Calculations on LaNiRhSnP (P4/nmm) with r²SCAN yield a worst-axis ρ_0λ of 18.8 ×10⁻¹⁶ Ω m².

Calculations on HfTiCu3 (P4/nmm) with r²SCAN yield a real part of the relative permittivity at 633 nm of 0.46 and an imaginary relative permittivity (2nk) at 633 nm of 26.

Calculations on AgFe2Mo3O12 (P-1) with r²SCAN+U yield a C44 of 20.1 GPa, a C55 of 20.9 GPa, a C66 of 16.2 GPa, a C14 of -1.3 GPa, a C15 of -12.3 GPa and a C16 of -0.1 GPa.

With r²SCAN, we obtain for MoCoPt6 (C2/m) a modulus of rigidity of 101 GPa, a Young's modulus of 268 GPa, a Poisson's ratio ν of 0.33, a ρ of 18.5 g/cm3, a B of 261 GPa and a universal anisotropy index (5G_V/G_R + K_V/K_R − 6) of 0.68.

Calculations on CoIr3 (Imm2) with r²SCAN yield a ⟨q_Bader⟩(Co) of 0.60 e and a ⟨q_Bader⟩(Ir) of -0.20 e.

Calculations on CaGd2O4 (Cmcm) with r²SCAN yield a Gd 5d orbital occupancy per atom of 1.3, an occupied Gd 5d band centre relative to the VBM of -2.08 eV, a Gd 4f orbital occupancy per atom of 7.1, an occupied Gd 4f band centre relative to the VBM of -2.03 eV, an O 2p orbital occupancy per atom of 5.0 and an occupied O 2p band centre relative to the VBM of -1.52 eV.

With r²SCAN, we obtain for Au5InGa (P4/mmm) a mean atomic volume of 18.6 Å3/atom.

With r²SCAN, we obtain for Nb2NiGa3 (P6_3/mmc) an interband contribution to ε_2 at 0.5 eV of 54, an interband contribution to ε_2 at 0.75 eV of 54, an interband contribution to ε_2 at 1 eV of 43, an interband contribution to ε_2 at 1.25 eV of 31, an interband contribution to ε_2 at 1.5 eV of 22 and an interband contribution to ε_2 at 2 eV of 24.

Calculations on C34H32N2O4 (P-1) with r²SCAN+rVV10 shifted to the HSE06 gap yield a calculated optical absorption onset relative to E_g of 0.00 eV, a direct absorption edge (α = 10 μm⁻¹) of 2.58 eV, a direct contribution to the absorption coefficient at 589 nm of 0.00 per μm and a maximum theoretical PV efficiency for a 0.5-micrometer-thick absorber (direct absorption only) of 10.3 %.

Calculations on Ba2LaZn (P4mm) with r²SCAN yield a mean atomic volume of 43.3 Å3/atom.

With r²SCAN, we obtain for Mo4Zn5 (I4/mmm) a smallest zinc–zinc separation d_min of 2.63 angstrom and a minimum Mo–Zn interatomic distance of 2.67 angstrom.

Calculations on C28H20Br2HgN8O2 (P-1) with r²SCAN+rVV10 yield a mean atomic volume of 10.5 Å3/atom.